Computed values

At the rev-vdW-DF2 level, the band of the Ru-O stretch of O bonded to C and Ru (mixed with the skeletal bend at Ru bonded to four O; one mode per cell) at the reacting site after the step O-Ru(C5H5)* + HCOOH → O-Ru(O2CH)* + CpH (earlier: RuCp2 binds at O-H and loses Cp as CpH) on SiO2(101) (α-cristobalite, 4.9 single silanols/nm²) (lateral cell size 1.6 nm²) (remark: the product may have lower forms) shows a mean bond distance of the stretching bonds of 2.058 Å.